Crystal & Symmetry & Functional & ΔH$_{mix}$ from the P3221 end members Se and S [meV/atom] \\
\hline
Se$_2$S & C2, No. 5 & revPBE+D3(BJ) & 24.96 \\